{"formula": "CdZnTe2", "sg": "P-4m2", "case": "cell parameters taken from HgZnTe2", "xc": "GGA-PBE", "shear modulus (VRH average) [GPa]": 17.45, "E_Hill [GPa]": 45.47, "elastic stiffness constant C11 [GPa]": 65.06, "elastic stiffness constant C12 [GPa]": 18.41, "elastic stiffness constant C13 [GPa]": 31.00}
{"formula": "Hg7SSe6", "sg": "Imm2", "xc": "MACE-MPA-0 (machine-learned potential)", "shear modulus (VRH average) [GPa]": 13.08, "E_Hill [GPa]": 35.42, "Poisson's ratio ν_H in the Hill approximation": 0.353, "polycrystalline longitudinal elastic wave velocity v_l [km s⁻¹]": 2.788, "polycrystalline shear wave velocity [km s⁻¹]": 1.327, "Debye temperature Θ_D from the average sound velocity [K]": 142.3}
{"formula": "Lu3Sc5Se", "sg": "P-62m", "xc": "PET-OMat-S (machine-learned potential)", "shear modulus (VRH average) [GPa]": 29.72, "E_Hill [GPa]": 74.80, "elastic stiffness constant C11 [GPa]": 86.04, "elastic stiffness constant C12 [GPa]": 33.95, "elastic stiffness constant C13 [GPa]": 35.36, "elastic stiffness constant C33 [GPa]": 83.03}
{"formula": "L21 TiCo2Sn", "xc": "MACE-MPA-0 (machine-learned potential)", "shear modulus (VRH average) [GPa]": 51.07, "E_Hill [GPa]": 138.9, "elastic stiffness constant C11 [GPa]": 192.7, "elastic stiffness constant C12 [GPa]": 151.9, "elastic stiffness constant C44 [GPa]": 92.78, "Poisson's ratio ν_H in the Hill approximation": 0.360}
{"formula": "Cu2PtNi", "sg": "Cmmm", "xc": "PET-OMat-S (machine-learned potential)", "shear modulus (VRH average) [GPa]": 60.92, "E_Hill [GPa]": 164.2, "Poisson's ratio ν_H in the Hill approximation": 0.348, "polycrystalline longitudinal elastic wave velocity v_l [km s⁻¹]": 4.574, "polycrystalline shear wave velocity [km s⁻¹]": 2.209, "Debye temperature Θ_D from the average sound velocity [K]": 317.1}
{"formula": "cubic TaC", "case": "under 3 GPa pressure", "xc": "GGA-PBEsol", "remark": "doubtful", "shear modulus (VRH average) [GPa]": 235.7, "Poisson's ratio ν_H in the Hill approximation": 0.231, "polycrystalline longitudinal elastic wave velocity v_l [km s⁻¹]": 6.758, "polycrystalline shear wave velocity [km s⁻¹]": 3.999, "Debye temperature Θ_D from the average sound velocity [K]": 595.3, "measured": "TaC (Fm-3m) at ambient pressure: shear modulus = 221 GPa, Poisson's ratio = 0.24 (298 K); TaC (NaCl type, Fm-3m) at ambient pressure: Debye temperature = 572 K (from elastic constants)"}
{"formula": "Co2NiAl", "sg": "C2/m", "xc": "PET-OMat-S (machine-learned potential)", "shear modulus (VRH average) [GPa]": 64.19, "E_Hill [GPa]": 170.7, "Poisson's ratio ν_H in the Hill approximation": 0.330, "polycrystalline longitudinal elastic wave velocity v_l [km s⁻¹]": 5.837, "polycrystalline shear wave velocity [km s⁻¹]": 2.941, "Debye temperature Θ_D from the average sound velocity [K]": 436.4}
{"formula": "Ru2Co3Au3", "sg": "P4mm", "xc": "MACE-MPA-0 (machine-learned potential)", "shear modulus (VRH average) [GPa]": 52.50, "E_Hill [GPa]": 142.4, "elastic stiffness constant C11 [GPa]": 220.3, "elastic stiffness constant C12 [GPa]": 120.8, "elastic stiffness constant C13 [GPa]": 149.4, "elastic stiffness constant C33 [GPa]": 202.9}
{"formula": "zinc-blende AlN", "xc": "r²SCAN", "shear modulus (VRH average) [GPa]": 134.0, "E_Hill [GPa]": 332.1, "elastic stiffness constant C11 [GPa]": 311.3, "elastic stiffness constant C12 [GPa]": 163.2, "elastic stiffness constant C44 [GPa]": 199.1, "measured": "AlN (P63mc): shear modulus = 130 GPa; AlN (hexagonal, P63mc): Young's modulus = 350 GPa (ceramic)"}
{"formula": "SnI4", "sg": "P-43m", "xc": "r²SCAN+D3(BJ)", "shear modulus (VRH average) [GPa]": 3.55, "E_Hill [GPa]": 8.70, "elastic stiffness constant C11 [GPa]": 9.01, "elastic stiffness constant C12 [GPa]": 3.37, "elastic stiffness constant C44 [GPa]": 4.14}
{"formula": "InGa3PSb3", "sg": "R3m", "xc": "PET-OMAD-S (machine-learned potential)", "shear modulus (VRH average) [GPa]": 25.53, "E_Hill [GPa]": 65.88, "elastic stiffness constant C11 [GPa]": 90.49, "elastic stiffness constant C12 [GPa]": 34.94, "elastic stiffness constant C13 [GPa]": 30.96, "elastic stiffness constant C33 [GPa]": 96.76}
{"formula": "In2GaAlS6", "sg": "R3", "xc": "MACE-MPA-0 (machine-learned potential)", "shear modulus (VRH average) [GPa]": 24.79, "E_Hill [GPa]": 67.39, "elastic stiffness constant C11 [GPa]": 124.7, "elastic stiffness constant C12 [GPa]": 73.23, "elastic stiffness constant C13 [GPa]": 49.14, "elastic stiffness constant C33 [GPa]": 126.2}
{"formula": "Pt2PdNiSi4", "sg": "Pm", "xc": "PET-OMat-S (machine-learned potential)", "shear modulus (VRH average) [GPa]": 60.51, "E_Hill [GPa]": 161.4}
{"formula": "Ga2PAs", "sg": "P3m1", "xc": "GFN1-xTB (tight binding)", "shear modulus (VRH average) [GPa]": 33.72, "E_Hill [GPa]": 85.82, "elastic stiffness constant C11 [GPa]": 113.6, "elastic stiffness constant C12 [GPa]": 41.38, "elastic stiffness constant C13 [GPa]": 33.53, "elastic stiffness constant C33 [GPa]": 121.5}
{"formula": "K2AgInBr6", "sg": "Fm-3m", "xc": "GGA-PBEsol", "remark": "doubtful", "shear modulus (VRH average) [GPa]": 9.38, "E_Hill [GPa]": 25.35, "elastic stiffness constant C11 [GPa]": 46.66, "elastic stiffness constant C12 [GPa]": 19.41, "elastic stiffness constant C44 [GPa]": 7.27, "Poisson's ratio ν_H in the Hill approximation": 0.352}
{"formula": "W2NbCN2", "sg": "Pm", "xc": "MACE-MPA-0 (machine-learned potential)", "shear modulus (VRH average) [GPa]": 63.59, "E_Hill [GPa]": 177.9}
{"formula": "Ge7C", "sg": "P3m1", "xc": "PET-OMat-S (machine-learned potential)", "shear modulus (VRH average) [GPa]": 43.49, "E_Hill [GPa]": 107.0, "elastic stiffness constant C11 [GPa]": 121.1, "elastic stiffness constant C12 [GPa]": 44.84, "elastic stiffness constant C13 [GPa]": 25.13, "elastic stiffness constant C33 [GPa]": 163.7}
{"formula": "HfZrTaO6", "sg": "P3m1", "xc": "MACE-MPA-0 (machine-learned potential)", "shear modulus (VRH average) [GPa]": 91.99, "E_Hill [GPa]": 247.4, "elastic stiffness constant C11 [GPa]": 387.4, "elastic stiffness constant C12 [GPa]": 178.7, "elastic stiffness constant C13 [GPa]": 233.6, "elastic stiffness constant C33 [GPa]": 326.6}
{"formula": "CdZn3Se4", "sg": "P3m1", "xc": "Stillinger-Weber (force field)", "shear modulus (VRH average) [GPa]": 29.36, "E_Hill [GPa]": 76.16, "elastic stiffness constant C11 [GPa]": 112.6, "elastic stiffness constant C12 [GPa]": 45.95, "elastic stiffness constant C13 [GPa]": 37.69, "elastic stiffness constant C33 [GPa]": 97.42}
{"formula": "InAlO3", "sg": "R32", "xc": "GGA-PBEsol", "shear modulus (VRH average) [GPa]": 88.84, "E_Hill [GPa]": 231.3, "elastic stiffness constant C11 [GPa]": 351.7, "elastic stiffness constant C12 [GPa]": 167.9, "elastic stiffness constant C13 [GPa]": 115.4}
{"formula": "ZrCu2Ag", "sg": "Fm-3m", "xc": "MACE-MPA-0 (machine-learned potential)", "shear modulus (VRH average) [GPa]": 37.84, "E_Hill [GPa]": 102.2, "elastic stiffness constant C11 [GPa]": 132.3, "elastic stiffness constant C12 [GPa]": 104.0, "elastic stiffness constant C44 [GPa]": 71.27, "Poisson's ratio ν_H in the Hill approximation": 0.350}
{"formula": "RuCoNiGe6", "sg": "C2/c", "xc": "MACE-MPA-0 (machine-learned potential)", "shear modulus (VRH average) [GPa]": 32.35, "E_Hill [GPa]": 89.31, "frequency of the highest optical mode at Γ in the computed cell [cm^-1]": 217.1, "energy relative to the Imm2 ordering [meV atom⁻¹]": 1.041}
{"formula": "RbLi2Sb", "sg": "Fm-3m", "xc": "MACE-MPA-0 (machine-learned potential)", "shear modulus (VRH average) [GPa]": 8.44, "E_Hill [GPa]": 22.93, "elastic stiffness constant C11 [GPa]": 55.24, "elastic stiffness constant C12 [GPa]": 12.78, "elastic stiffness constant C44 [GPa]": 4.03, "Poisson's ratio ν_H in the Hill approximation": 0.358}
{"formula": "CuCo2Ni", "sg": "I4/mmm", "xc": "EAM (force field)", "shear modulus (VRH average) [GPa]": 68.71, "E_Hill [GPa]": 181.4, "elastic stiffness constant C11 [GPa]": 217.8, "elastic stiffness constant C12 [GPa]": 146.1, "elastic stiffness constant C13 [GPa]": 143.4, "elastic stiffness constant C33 [GPa]": 214.2}